compound & case & method & remark & substitution energy (Zn taken from solid Zn, Si returned to solid Si) [eV] \\
\hline
Zn-for-Si substitution at one site 5.4 Å below the Si-terminated C49-TiSi2(021) surface & setting with a < c < b & rev-vdW-DF2 & this method missed its lab check on pure metals; the real surface would probably be partly covered by its own adatoms & 0.59 \\